Calculated properties

LAK predicts that rock-salt LaN (Fm-3m) (+1.5% shear strain between [110] and [001]) has a ΔE vs. the undeformed cell of 1.034 meV/atom and a τ_shear of 1.161 GPa.

MEAM (force field) predicts that FeCo2 (C2/m) (+1.5% biaxial strain in the (001) plane) has a ΔE vs. the undeformed cell of 7.802 meV/atom and an avg. in-plane stress (+ = tension) of 2.029 GPa.

PET-OMat-S (machine-learned potential) predicts that δ-Al3Pd2 (+3% (11-20) biaxial strain, out-of-plane dimension fixed) has a ΔE vs. the undeformed cell of 24.86 meV/atom and an avg. in-plane stress (+ = tension) of 7.598 GPa.

MACE-MPA-0 (machine-learned potential) gives BaNa2NBr (P4/mmm, No. 123) (biaxially strained by +3% in the (110) plane) a ΔE vs. the undeformed cell of 9.147 meV/atom and an avg. in-plane stress (+ = tension) of 1.769 GPa.

PBE+D3(BJ) predicts that Ga7InSe4S4 (Cm, No. 8) (-1% [010] uniaxial strain) has a ΔE vs. the undeformed cell of 0.714 meV/atom and a σ_uniaxial (tensile > 0) of -0.904 GPa.

MACE-MPA-0 (machine-learned potential) predicts that Co7Mo3Ti3 (R3m, No. 160) (biaxially strained by -0.75% in the (11-20) plane) has a ΔE vs. the undeformed cell of 1.261 meV/atom and an avg. in-plane stress (+ = tension) of -2.126 GPa.

rVV10 predicts that PdZrS4 (P2/m, No. 10) (biaxially strained by +1.2% in the (100) plane) has a ΔE vs. the undeformed cell of 2.299 meV/atom and an avg. in-plane stress (+ = tension) of 1.453 GPa.

PET-OMat-S (machine-learned potential) gives Pd5Ca (P6/mmm, No. 191) (+0.75% [11-20]/[0001] shear strain) a ΔE vs. the undeformed cell of 0.143 meV/atom and a τ_shear of 0.336 GPa.

r²SCAN predicts that W2Li2O7 (P-1, No. 2) (biaxially strained by +1% in the (001) plane) has a ΔE vs. the undeformed cell of 0.770 meV/atom and an avg. in-plane stress (+ = tension) of 1.272 GPa.

PBEsol gives InGa4As2Sb3 (R3m) (+3% biaxial strain in the (0001) plane) a ΔE vs. the undeformed cell of 16.85 meV/atom and an avg. in-plane stress (+ = tension) of 3.202 GPa.

PET-OMAD-S (machine-learned potential) predicts that In6P5Sb (Cm, No. 8) (-0.5% [100] uniaxial strain) has a ΔE vs. the undeformed cell of 0.101 meV/atom and a σ_uniaxial (tensile > 0) of -0.247 GPa.

optB88-vdW predicts that LuNaO2 (I41/amd, No. 141) (biaxially strained by +1.5% in the (001) plane) has a ΔE vs. the undeformed cell of 4.900 meV/atom and an avg. in-plane stress (+ = tension) of 3.918 GPa.